Sc3AlO6 (R3, No. 146), neutral F_i center, cell size N_atoms = 40 / HSEsol / calculated widest gap in the density of states around EF 5.397 eV / calculated E_LUMO − E_HOMO 0.361 eV / net spin magnetization integrated over the cell 1 μ_B / max. atomic spin moment ms 0.333 μ_B
Pb2CuTeO6 (I4/m, No. 87), P_O center (1-fold site), 1 of 30 replaced / HSE06 (remark: doubtful) / calculated widest gap in the density of states around EF 0.951 eV
AlB5N6 (Cm, No. 8) / HSE06 / calculated widest gap in the density of states around EF 3.738 eV / calculated E_LUMO − E_HOMO 3.738 eV
CsCNS (Pnma, No. 62), Ga_C center, 1 of 8 replaced / HSE06 (remark: doubtful) / calculated widest gap in the density of states around EF 2.291 eV
Mg2ZnO3 (P-3m1, No. 164), neutral v_Zn center, cell size N_atoms = 24 / HSEsol / calculated widest gap in the density of states around EF 4.299 eV / calculated E_LUMO − E_HOMO 0.000 eV / net spin magnetization integrated over the cell 2 μ_B / max. atomic spin moment ms 0.259 μ_B
beryllium chloride (BeCl2) (C2/c, No. 15), Br_Cl center, 1 of 20 replaced / rev-vdW-DF2 (remark: doubtful: it relaxed to a cell whose proportions differ from the given one's by over 8%) / calculated widest gap in the density of states around EF 6.054 eV / calculated E_LUMO − E_HOMO 6.054 eV
Si6GeC5 (P31m, No. 157), neutral v_Si center (site 1 of 3), cell size N_atoms = 36 / PBE / calculated widest gap in the density of states around EF 0.672 eV / calculated E_LUMO − E_HOMO 0.045 eV
IGZO (InGaZnO4) (R3m, No. 160) / HSEsol / calculated widest gap in the density of states around EF 2.890 eV / calculated E_LUMO − E_HOMO 2.890 eV [experiment: InGaZnO4 (phase not stated): band gap 3.4 eV]